{"compound": "La interstitial in a-Si₄O₅N₂", "system": "charge +1, mean over cells", "method": "DD-PBE0 on r2SCAN geometries", "remark": "not checked against measurements; a learned potential made the glass; a lower path may be missing", "overall barrier to travel 10 Å from the most stable position [eV]": 4.25}
{"compound": "hydroxylated low-cristobalite SiO₂(101) with 4.9 non-geminal silanols per nm²", "system": "etch step (*O)3Si(OH) + HF(g) + NH3(g) → (*O)3SiF + H2O(g) + NH3(g) (HF replacing OH, with NH3 as the proton's relay), 1.63 nm² cell", "method": "r2SCAN+rVV10", "remark": "this method missed its lab check on barriers; a higher saddle may lie on the way; the saddle covers only a later part of the step; the saddle covers only part of the step", "activation energy of the reverse reaction, measured from the adsorbed products [eV]": 0.65}
{"compound": "SiH₂Br₂ adsorbed on Si-terminated ZrSi₂(021) (axes c < a < b)", "method": "r2SCAN+rVV10//rev-vdW-DF2", "remark": "the same calculation in rev-vdW-DF2 missed its lab check", "binding energy to the surface (negative if bound) [eV]": -0.52, "E_form (ref. HBr(g), SiH₄(g), H₂(g)) [eV]": -2.12}
{"compound": "adjacent substitutional niobium (on the tungsten site) and fluorine (on the selenium site) in free-standing monolayer 2H-WSe₂", "method": "rev-vdW-DF2", "remark": "such values missed their lab check", "transition level ε(-/0) measured from the VBM [eV]": 1.65, "transition level ε(-/0) measured down from the CBM [eV]": -0.05, "CTL (0/-1) w.r.t. vacuum [eV]": -3.67}